DFT results

Crystal, Symmetry, Case, Method, Remark, Isotropic ⁶⁹Ga hyperfine coupling a [MHz], Axial ⁶⁹Ga hyperfine coupling b (A∥ = a + 2b) [MHz]
wurtzite GaN, P63mc, "Mn on Ga's site next to Si on Ga's site, charge +1, spin 2, about Cs symmetry, nucleus: Ga with 4 N at 1.93 to 2.01 Å, 3.13 Å from the atom with the most spin, mean of 2 alike", r²SCAN on HSE06 geometries, the isotropic part lacks core polarization; in a test radical the isotropic part was over 25% off the all-electron value, 14.1, 0.73